[r²SCAN] Σ9 (114)[1-10] symmetric tilt grain boundary in rock-salt HfN: shortest Hf-Hf distance = 3.06 Å, shortest Hf-N distance = 2.02 Å, shortest N-N distance = 2.85 Å
[DD-PBE0 on HSE06 geometries] InGaZnO4 (P2/m, #10), aluminum dopant on a zinc site paired with a nitrogen dopant on an oxygen site, Ga and Zn ordered in rows, charge +1, spin 1/2, on the O site with 2 Ga and 2 Zn at a mean 2.03 Å, about Cs symmetry, nucleus: O with 2 Ga at 1.92 Å, 1 Zn at 2.03 Å and 1 Al at 2.22 Å, 2.79 Å from the atom with the most spin: isotropic ¹⁷O hyperfine coupling a = -15.5 MHz, axial ¹⁷O hyperfine coupling b (A∥ = a + 2b) = -4.45 MHz, quadrupole coupling eQVzz/h of ¹⁷O = 3.81 MHz, net spin on the atom (in its Voronoi cell) = 0.024 electrons
[HSE] free-standing 2H-WS2 monolayer with N replacing one S atom and a neighbouring S atom missing from the same plane (remark: not checked against measurements): binding energy (positive if they attract) (between neutral defects) = 0.05 eV
[r2SCAN + T-matrix and Boltzmann transport] 4H-SiC (P63mc), Rh on C's site, 4H polytype, quasi-cubic (k) C site, charge +1, no free-carrier scattering, averaged over directions (remark: this method missed its lab check on dopants that give free carriers; the defect's scattering is probably a little low): threshold defect concentration (lowering the lattice thermal conductivity at 300 K by 10%) = 1.3e+18 cm⁻³, threshold defect concentration (lowering the lattice thermal conductivity at 300 K by 50%) = 3e+19 cm⁻³
[rev-vdW-DF2] Se-substitutional N in freestanding ML 1T-SnSe2 (remark: not checked against measurements): formation energy when neutral (from N2 gas and solid Se) = 2.70 eV
[transition-state theory with Eckart tunneling on ωB97M-V//ωB97X-D3(BJ)] gas-phase reaction Al(CH3)3 + cyclo[NHSiH2NHSiH2] → Al(cyclo[NSiH2NHSiH2])(CH3)2 + CH4, second reactant: a molecular model of a silazane ring of two Si; surface modeled: silicon nitride (remark: not checked against measurements; a structure keeps a stray imaginary mode): log10 of the reaction probability per collision (100 °C, high-pressure limit) = -6.6, log10 of the reaction probability per collision (200 °C, high-pressure limit) = -6.4, log10 of the reaction probability per collision (300 °C, high-pressure limit) = -6.3, log10 of the reaction probability per collision (400 °C, high-pressure limit) = -6.2
[r²SCAN] amorphous In-Zn oxide (In:Zn = 1:3), O atom (bonded to 2 In and 2 Zn; 2.75 Å from the defect) at an O vacancy holding one H (charge +1; as H on metal; the missing O was bonded to 2 In and 1 Zn; nearest metals Zn at 1.8 Å, In at 2.1 Å, Zn at 2.7 Å, In at 2.7 Å and Zn at 2.9 Å) (remark: not checked against measurements; a learned potential made the glass; includes a lasting rearrangement of the glass; without the cell's charged background, about 0.2 eV higher per unit of positive charge; with the core hole its sign may differ): initial-state O 1s binding-energy shift (relative to its element's mean in the defect-free film) = -0.12 eV, initial-state O 1s binding-energy shift (relative to the same atom without the defect) = -0.11 eV
[transition-state theory on CCSD(T)//PBE0-D3(BJ)] gas-phase reaction SiMe2(OMe)2 + HF → SiMeF(OMe)2 + CH4 (remark: not checked against measurements; the barrier from the reactants' complex may be much higher): log10 of the rate per molecule in s⁻¹ under 100 Pa of the co-reactant (200 °C) = -13.5, log10 of the rate per molecule in s⁻¹ under 100 Pa of the co-reactant (300 °C) = -10.8, log10 of the rate per molecule in s⁻¹ under 100 Pa of the co-reactant (400 °C) = -8.8